DFT results

| formula | space group | system | functional | remark | γ_surf [J m⁻²] |
|---|---|---|---|---|---|
| HfMoGe | Pnma | (001) face, 16.5 Å thick film | optB86b-vdW | doubtful: it includes the strain energy of another functional's geometry | 2.4 |
| BaIr2Sn2 | P4/nmm | (100) face, 6.8 Å thick film | r2SCAN meta-GGA | - | 0.9 |
| NaTaN2 | I-42d | (110) face, 3.8 Å thick film | HISS | doubtful: it includes the strain energy of another functional's geometry | 2.0 |
| Mg2Si3O8 | C2/m | (110) surface, 9.4 Å film | optB88-vdW | doubtful: it includes the strain energy of another functional's geometry | 1.4 |